| compound | space group | case | theory | remark | result |
|---|---|---|---|---|---|
| 3R-MoS2 | R3m | Re on Mo's site, with chemical potentials relative to the elements of 0 eV for Re and 0 eV for Mo | r2SCAN+rVV10 with HSE06 band edges | not checked against measurements | formation energy with Fermi level at valence band top (charge +1) 0.94 eV; formation energy with Fermi level at valence band top (charge 0) 2.13 eV; formation energy with Fermi level in mid gap 1.65 eV |
| Si3N4-covered Si(001) | - | N atom (bonded to 3 Si at 1.71 to 1.76 Å; 2.6 Å from the defect's centre; 0.1 Å into the amorphous Si3N4 from the interface) at an N dangling bond (backed by two Si) with O in place of the N (charge 0; 0.6 Å into the amorphous Si3N4 from the interface) in a stack | PBEsol ΔSCF on HSE06 geometries | atoms' shifts narrowly missed their lab check; one small model of the interface | core-level N 1s binding-energy shift (relative to the mean line inside the amorphous Si3N4 without the defect) -0.34 eV; initial-state part of the N 1s shift (relative to the mean line inside the amorphous Si3N4 without the defect) 0.04 eV; final-state (screening) part of the N 1s shift (relative to the mean line inside the amorphous Si3N4 without the defect) -0.38 eV |
| vacancy-compensated Sr-doped Pca2₁ ZrO2, Sr on 3.12% of cation sites and vacancies on 1.56% of O sites | - | Zr31SrO63 SQS supercell, one configuration, matched to the polar phase's (001) plane at +3% biaxial strain, own lowest-energy orientation | r2SCAN+rVV10 | - | mean Bader charge of Sr 1.60 e; mean Bader charge of Zr 2.69 e; mean Bader charge of O -1.35 e |
| AlN (wurtzite), Zn content 16.7% and Ti content 16.7% of cation sites | - | (0001) film, equibiaxial strain +2%, one SQS realization, cell contents Al32Zn8Ti8N48 | r2SCAN+rVV10 | not checked against measurements | lattice constant a 3.227 Å; lattice constant c 4.940 Å |
| O_i near the a-Al2O3/a-InGa3Zn2O8 interface | - | within amorphous InGa3Zn2O8, 1.6 Å off interface 2, attached to 1 O in charge state q = +2, to 2 Ga and 1 Zn in charge state q = -2 | HSE06 | one site in one model; a metastable level; the glass itself may hold the carrier; includes a wider rearrangement of the stack; this method missed its lab check | transition level above valence band of amorphous InGa3Zn2O8 (0/-1) 2.31 eV; transition level below conduction band of amorphous InGa3Zn2O8 (0/-1) 0.55 eV; transition level above valence band of amorphous Al2O3 (0/-1) 1.93 eV; transition level below conduction band of amorphous Al2O3 (0/-1) 3.51 eV |
| cubic Y2O3 | Ia-3 | vacancy of Y, charge -2, spin 1/2, on the Y site with 6 O at a mean 2.28 Å, about C1 symmetry, nucleus: Y with 6 O at 2.24 to 2.30 Å, 4.37 Å from the atom with the most spin | HSE06 | this charge is never the stable one; the isotropic part lacks core polarization | isotropic ⁸⁹Y hyperfine coupling a -1.15 MHz; axial ⁸⁹Y hyperfine coupling b (A∥ = a + 2b) -0.26 MHz |
| SiCl4 adsorbed on the clean adatom–rest-atom reconstructed Ge(111)-(2×2) surface | - | molecular adsorption, coverage 0.60 nm⁻² | r2SCAN+rVV10 | at best metastable, as a reacted form is lower in r2SCAN+rVV10 | net Bader charge on the adsorbate -0.06 e; vacuum level shift on adsorption -0.03 eV |
| amorphous Si3N4 with surface densities of 4.3 NH2 and 4.3 NH per nm² | - | reaction N-H* + MoO2Cl2 → N-MoO2Cl* + HCl at a full inhibitor layer of trichloro(propyl)silane (bound by Si(nPr)Cl3 + H* → SiC3H7Cl2* + HCl; 2.6 per nm²), less one molecule per cell,, 10 Pa gas pressure, 1.16 nm² cell | transition-state theory on rev-vdW-DF2//r2SCAN+rVV10 | not checked against measurements; from a constrained structure, not a true saddle; its edge-sharing tetrahedra may be unusually reactive; one patch of a glass that a learned potential made; the slab has a lower form; with estimated vibrations | log10 of the net rate per site in s⁻¹, ignoring competing reactions (250 °C) -6.2; log10 of the net rate per site in s⁻¹, ignoring competing reactions (400 °C) -4.9; log10 of the net rate per site in s⁻¹, ignoring competing reactions (550 °C) -4.0 |